Calculated properties

ωB97X-D3(BJ) gives the transition state for the gas-phase protolysis reaction TaClF4 + HCl → TaCl2F3 + HF (along the singlet reaction coordinate) an incipient H–F bond distance of 1.19 Å and a Mayer bond order of the forming H-F bond of 0.39.
ωB97M-V/SMD//B3LYP-D4 predicts that the oxidative reaction of CH3C(O)OOH with the Ge–Ge linkage of GeH(GeH3)2–GeH3 (a molecular model of germanium) in aqueous medium (3 additional explicit water molecules, 1 M etchant, single-step oxidation) (remark: this method missed its lab check; probably too high, as this functional overestimates saddles with a long O-O bond) has a transition-state Gibbs free energy relative to separated reactants, formation of 2 Ge-O bonds with Ge-Ge and O-O cleavage and H transfer at 25 °C of 147.5 kJ/mol.
HSE06 on r²SCAN geometries gives a Ga atom (bonded to 4 O at 1.83 to 1.94 Å) in a-In-Ga-O (cation ratio In:Ga = 2:1) (quenched sample no. 7, free of defects) (remark: such values missed their lab check; a learned potential made the glass) a ⁷¹Ga C_Q of 30.3 MHz.
r²SCAN-D4/SMD//B3LYP-D4 gives HBr-induced splitting of MoO2(OH)-OMoO2OH (MoO3 model cluster) at its Mo–O bond under aqueous conditions (3 additional explicit water molecules, 1 M preassociated etchant, incoming ligand binds to the metal first) (remark: this method missed its lab check; the vibrations don't confirm a saddle; includes the metal's uptake of water; the metal may hold too few waters; forms with a further bridge, which can be much lower, were left out) a relative free energy of TS2 at 25 °C (Mo-O cleavage, separated reactants taken as zero) of 42.2 kJ/mol.
HSE06 ΔSCF on r²SCAN geometries gives a Zn atom (with a share of the trapped electrons; neighbours O at 2.00, 2.04 and 2.09 Å; nearest metal Zn at 2.60 Å; 4.53 Å from the defect) at interstitial H (charge -1; as a hydroxyl; nearest metals Zn at 2.5 Å, Zn at 2.5 Å, Zn at 2.5 Å, Zn at 2.6 Å and Zn at 3.1 Å) in a-In-Zn-O (cation ratio In:Zn = 1:5) (remark: not checked against measurements; a learned potential made the glass; it may ionize in a larger cell; metals trap two of the electrons, and in HSE06 such forms are almost never as stable as charge +1; without the cell's charged background, about 0.2 eV higher per unit of positive charge) a core-electron binding energy shift ΔCEBE of Zn 2p from the Zn mean in the defect-free film of -0.15 eV.
RPBE on r²SCAN geometries predicts that an osmium dopant on a niobium site (Os_Nb) in NbC [Fm-3m, cubic] (remark: not checked against measurements; the ideal crystal is unstable in this method) has an Os impurity formation energy, referenced to bulk Os and bulk Nb of 3.67 eV.
r²SCAN ΔSCF on r²SCAN+rVV10 geometries gives a C atom (bonded to 2 H, O and C; C-O 1.44 Å, C-C 1.51 Å; one of 2 alike) of intact adsorbed Si(OEt)4 on half-monolayer (2×1) phase of O in triply coordinated sites on Mo(110) (θ = 0.89 nm⁻²) (remark: not checked against measurements; at best metastable, as a reacted form is lower; the hole is probably overscreened in this small cell) a core-level C 1s binding-energy shift (relative to C bonded to 2 H, O and C in gaseous Si(OEt)4, after adding the adsorbate-free surface's work function) of -0.05 eV and a final-state (screening) part of the C 1s shift (relative to C bonded to 2 H, O and C in gaseous Si(OEt)4, after adding the adsorbate-free surface's work function) of -1.32 eV.
r²SCAN on r²SCAN+rVV10 geometries predicts that a free-standing (001) film of 10 cation layers cut from rutile (P42/mnm) GeO2 (2×2 cell, with 8 H2O taken up on each face per 78 Å² cell) (remark: not checked against measurements; sensitive to the arrangement of H) has an absolute difference in E_vac between the top and bottom surfaces of 0.00 eV.
r2SCAN meta-GGA gives a Zn atom (bonded to 4 O; 3.36 Å from the defect) at an O vacancy (charge +2; the missing O was bonded to 2 In and 1 Zn; nearest metals In at 2.1 Å, Zn at 2.4 Å, In at 3.0 Å, Zn at 3.0 Å and In at 3.2 Å) in a-In-Zn-O (cation ratio In:Zn = 2:1) (remark: such values missed their lab check; a learned potential made the glass; includes a lasting rearrangement of the glass) a ⁶⁷Zn quadrupole coupling constant (C_Q) of -30.7 MHz and an asymmetry parameter η of the electric field gradient tensor of 0.12.
r2SCAN meta-GGA gives a magnesium–zinc defect pair (Mg_Ga–Zn_Ga) in β-Ga2O3 (lowest formation energy configuration for each q) (remark: the pair may not be bound; not checked against measurements) a lowest principal elastic dipole moment at charge -2 and EF = Ev (positive sign: defect expands the lattice) of 6.9 eV, an intermediate principal component of the defect elastic dipole in charge state -2, Fermi energy at the valence-band maximum, positive for a defect that expands the host of 7.4 eV and a maximum eigenvalue of the elastic dipole tensor Pij for q = -2 and EF = E_VBM (positive = expansive) of 8.0 eV.
r²SCAN+rVV10 predicts that Sr-doped tetragonal (P42/nmc) Hf0.25Zr0.75O2 with Sr on 3.12% of cation sites and compensating vacancies on 1.56% of O sites (zero stress, one Zr24Hf7SrO63 special quasirandom structure (SQS)) has an effective coordination number (ECN) of Sr of 7.3, an average length of bonds to Sr of 2.493 Å and an average length of bonds to Zr of 2.153 Å.
HSE06 hybrid DFT gives Be on Al's site next to Zr on Al's site in wurtzite AlN [P63mc] (charge +1, spin 1/2, about C1 symmetry, nucleus: N with 4 Al at 1.89 to 1.90 Å, 2.87 Å from the atom with the most spin) an a_iso(¹⁴N) of 3.82 MHz, an axial part b of the ¹⁴N hyperfine interaction (A∥ = a_iso + 2b) of 2.62 MHz, a ¹⁴N nuclear quadrupole coupling constant of 0.18 MHz, a ηQ of 0.57, a net spin within the atom's Voronoi cell of 0.045 electrons and a s-projected spin magnetization within the atom's PAW sphere of 0.002 electrons.
r²SCAN on r²SCAN+rVV10 geometries predicts that one Ar atom in a-HfAl2O5 (lowest-energy solute site in one amorphous cell, centred 2.27 Å from the nearest atom of the solute-free host, minimum solute–host separation r(Ar–O) = 2.67 Å) (remark: not checked against measurements; a learned potential made the glass) has an incorporation energy E_inc (free-gas reference, negative means bound) of 1.38 eV.
PBEsol on HSE06 geometries predicts that a gold–indium defect pair (Au_Si–In_Si) in Si (charge 0, spin 1, about C3v symmetry, nucleus: Au with 3 Si at 2.40 to 2.41 Å and 1 In at 2.75 Å, part of the defect and with the most spin) (remark: the ground state is unsure) has a net spin within the atom's Voronoi cell of 0.249 electrons.
DFT-LDA gives an antiparallel bilayer of Bi2Te3 in AbCaB BaCbA stacking (sites lettered from the bottom, anions in capitals) (remark: not checked against measurements) an energy relative to AbCaB CbAcB stacking of 171.00 meV per unit cell and a d_int (distance between the layers' facing atomic planes) of 3.755 Å.
HSE06 hybrid DFT gives a fluorine–vacancy defect pair (F_O–V_O) in ferroelectric orthorhombic HfO2 (charge 0, spin 1/2, on the O site with 3 Hf at a mean 2.10 Å and the O site with 4 Hf at a mean 2.18 Å, about C1 symmetry, nucleus: Hf with 7 O at 2.03 to 2.26 Å, 5.9 Å from the atom with the most spin) (remark: hardly checked against measurements for such a metal; the electron may be partly the host's own; the orbital term is left out, and may be large; the isotropic part lacks core polarization) a ¹⁷⁷Hf HFC principal value Aii (lowest in magnitude) of 8.63 MHz, a ¹⁷⁷Hf principal hyperfine coupling constant (middle by magnitude) of 8.82 MHz and a largest-magnitude principal value of the ¹⁷⁷Hf hyperfine tensor of 9.97 MHz.
HSE06 hybrid DFT gives an oxygen–vacancy defect pair (O_P–V_Ga) in GaP (charge 0, spin 1, about C3v symmetry, nucleus: P with 3 Ga at 2.34 to 2.36 Å, with the most spin, mean of 3 alike) (remark: the isotropic part lacks core polarization) an isotropic ³¹P hyperfine coupling constant of 250 MHz and a b(³¹P) (A∥ = a + 2b) of 77.5 MHz.
LAK on r²SCAN geometries gives an In atom (bonded to 6 O; 2.69 Å from the defect) at interstitial H (charge +1; as a hydroxyl; nearest metals In at 2.4 Å, In at 2.7 Å, In at 2.7 Å, In at 2.8 Å and In at 2.8 Å) in amorphous In2O3 (remark: such values missed their lab check, which had only other elements; a learned potential made the glass) a ¹¹⁵In quadrupolar coupling constant C_Q of -172 MHz.
HSE06 on r²SCAN geometries gives an O atom (bonded to 1 Ga and 2 Zn; to 1 Ga and 3 Zn without the defect; 3.68 Å from the defect) at interstitial H (charge +1; as a hydroxyl; nearest metals Zn at 2.6 Å, Zn at 2.6 Å, Zn at 2.7 Å, Zn at 3.1 Å and Ga at 3.4 Å) in a-Ga-Zn-O (cation ratio Ga:Zn = 1:5) (remark: such values missed their lab check; a learned potential made the glass; includes a lasting rearrangement of the glass; the sign means little, as η is near 1) a ¹⁷O quadrupole coupling C_Q (eQV_zz/h) of -4.10 MHz.
r²SCAN+rVV10 gives a loss peak (mostly the O-H stretch of hydrogen-bonded OH bonded to Si; the higher in wavenumber of 2 such) in the infrared difference spectrum (after less before, reacting groups only, field normal to the surface, 20 cm-1 line width) of the step Sn-O-H* + HfCl4 → Sn-O-HfCl3* + HCl (earlier: SnCl4 binds at O-H and loses Cl as HCl, then H2O replaces the grafted group's Cl with OH, releasing HCl (three times)) on α-cristobalite SiO2(101) with 4.9 single silanols per nm² (1.6 nm² cell) (remark: not checked against measurements; the product may have lower forms) a loss of infrared intensity per cell, expressed as that of a single line of equal height of 300 km/mol.
r2SCAN meta-GGA gives one extra P atom in RhSi [Pnma, orthorhombic] (Si-site kick-out, with the displaced Si kept in the cell) (remark: may depend on the cell's size; probably only metastable against splitting into two defects) a P offset from the closest perfect-lattice Si site of 0.22 Å.
r²SCAN+rVV10 gives the band of the antisymmetric deformation of CH3 bonded to O (4 modes per cell) at the reacting site after the step N-H* + SiPh(OMe)3 → N-SiPh(OMe)2* + MeOH on β-Si3N4(0001) covered with NH2 (6.0 nm⁻²) and NH (6.0 nm⁻²) (1.5 nm² per periodic cell) (remark: such values missed their lab check in r2SCAN+rVV10; the product may have lower forms) an ω_harm (intensity-weighted mean) of 1482 cm⁻¹ and a vibrational wavenumber in the harmonic approximation with hydrogen exchanged for deuterium of 1068 cm⁻¹.
HSE06 ΔSCF on r²SCAN geometries predicts that a hydroxyl's O at interstitial H (charge +1) in a-In-Ga-O (cation ratio In:Ga = 1:1) (remark: a learned potential made the glass; without the cell's charged background, about 0.2 eV higher per unit of positive charge; some sites include a lasting rearrangement of the glass) has a site-averaged oxygen 1s core-electron binding energy shift (ΔCEBE) for the 9 sites bonded to 1 indium and 1 gallium atoms, relative to the oxygen mean in the defect-free film of 1.25 eV.
r²SCAN+rVV10 gives the reaction Sn-O + H2O → Sn-OH + H-O of one molecule with one Sn-O bond in amorphous ZnSnO3 (at one 2.15 Å bond picked for a low transition state, with the attacked Sn bonded to 6 O, and the leaving O to 2 Sn and 1 Zn at angles of 102° and 103° to the bond) (remark: a learned potential made the glass; other bonds change too; the attacked bond doesn't fully break) a zero-point correction to ETS, with the free gas and the empty glass as reference of 0.00 eV and a ZPE correction to the reaction energy (from the gas-phase molecule and pristine glass) of 0.11 eV.
r²SCAN molecular dynamics predicts that the recoil ejection of Zn from the surface of (10-10) facet of wurtzite-structure ZnO, bare before replacement of O by 2 F at 0.7 nm⁻² (surface-normal outward recoil, Zn with 2 Zn-O / 2 Zn-F bonds to the surface, 1.36 Å below the topmost atom, lateral cell 1.34 nm², 0 K) (remark: not checked against measurements; may be off, as the trajectory didn't conserve energy well; it passes close to another atom; from the kinematics of one elastic head-on hit from behind, so not a sputtering threshold) has a binary-collision lower limit on the He ion energy needed for the threshold recoil of 41.3 eV, a binary-collision lower limit on the Ne ion energy needed for the threshold recoil of 12.5 eV, a binary-collision lower limit on the Ar ion energy needed for the threshold recoil of 9.54 eV, a binary-collision lower limit on the Kr ion energy needed for the threshold recoil of 9.12 eV, a binary-collision lower limit on the Xe ion energy needed for the threshold recoil of 10.1 eV and a threshold electron energy for knock-on ejection of 220 keV.
PBEsol + dilute-defect thermodynamics gives WSi2 [I4/mmm, tetragonal] (Si excess of 0.2 at.%) (remark: the same calculation in r2SCAN missed its lab check on diffusion in compounds; may not be converged with the cell's size) a Q_eff(V_Si, ⟂ c, 300 °C) = E_f + Em of 3.66 eV, a Q_eff(V_W, ⟂ c, 300 °C) = E_f + Em of 5.96 eV, an Ea = E_f + Em for diffusion in the ab plane mediated by W antisite-vacancy pairs at 300 °C, effective value of 10.35 eV and an Ea,eff(Si_i, basal, 300 °C), formation + migration of 5.33 eV.
r²SCAN+rVV10 predicts that an unsupported (101) nanosheet comprising 6 cationic layers of t-ZrO2 (P42/nmc) (indexed on a 3.6 × 3.6 × 5.2 Å cell, with 2 H2O taken up on each face, doped with 1 Sr for Zr and 1 O vacancy per 45 Å² cell, dopants in the outermost cation layer) (remark: not checked against measurements) has an energy of solution of rock-salt SrO with formation of monoclinic ZrO2 of -1.420 eV per Sr.
transition-state theory on rev-vdW-DF2//r²SCAN+rVV10 predicts that the reaction AsH3(g) + Cl* → AsH2* + HCl(g) (exchange with a surface group; the two bonds swap partners) at a surface Ge atom on chlorine-covered germanium (110) surface (in-plane supercell area 1.36 nm²) (remark: not checked against measurements; includes the strain of a crowded layer) has a log10 of the reaction rate per free site in s⁻¹ from the gas at 1 Torr and 300 °C of -13.3, a log10 of the reaction rate per free site in s⁻¹ from the gas at 1 Torr and 400 °C of -11.0, a log10 of the reaction rate per free site in s⁻¹ from the gas at 1 Torr and 500 °C of -9.3, a log10(k/s⁻¹) from the adsorbed state at 300 °C of -6.1, a log10(k/s⁻¹) from the adsorbed state at 400 °C of -3.6 and a log10(k/s⁻¹) from the adsorbed state at 500 °C of -1.8.
r²SCAN-D4//ωB97X-D3(BJ) predicts that the reactant complex (RC) of the oxidative addition Ru(CO)4(g) + HBr(g) → RuHBr(CO)4(g) (singlet spin state) (remark: not checked against measurements) has a relative enthalpy ΔH at 298 K (isolated reactants taken as zero) of -31.2 kJ/mol.
HSE06 hybrid DFT predicts that a lithium–sulfur defect pair (Li_Ga–S_N) in GaN (charge 0, spin 1/2, about Cs symmetry, nucleus: Ga with 4 N at 1.94 to 1.96 Å, 3.51 Å from the atom with the most spin, mean of 2 alike) (remark: the isotropic part lacks core polarization) has a ⁶⁹Ga A-tensor eigenvalue of least magnitude of -3.98 MHz, an intermediate-magnitude principal value of the ⁶⁹Ga hyperfine tensor of -5.00 MHz and a principal value of A(⁶⁹Ga) with the greatest magnitude of -5.32 MHz.
r²SCAN ΔSCF gives an O atom (neighbours Ga at 1.81 Å (which has 4 O), Zn at 2.00 Å (4 O), In at 2.11 Å (5 O)) in amorphous indium gallium zinc oxide with an atomic ratio of In:Ga:Zn = 2:1:2 (quenched sample no. 6, free of defects) (remark: not checked against measurements; a learned potential made the glass) a core-electron binding energy shift ΔCEBE of O 1s from the O mean in the defect-free film of -0.19 eV.
ωB97M-V//ωB97X-D3(BJ) gives the gas-phase ligand exchange Rh(hfac)(CO)2 + Si2H6 → RhH(CO)2 + CF3C(O)CHC(CF3)OSiH2SiH3 (hfac: hexafluoroacetylacetonate) (remark: not checked against measurements) a ΔHr(T = 298 K) of 113.6 kJ/mol, a ΔG_rxn (100 °C, 1 bar) of 95.2 kJ/mol, a ΔG_rxn (200 °C, 1 bar) of 90.5 kJ/mol, a ΔG_rxn (300 °C, 1 bar) of 85.7 kJ/mol and a ΔG_rxn (400 °C, 1 bar) of 81.0 kJ/mol.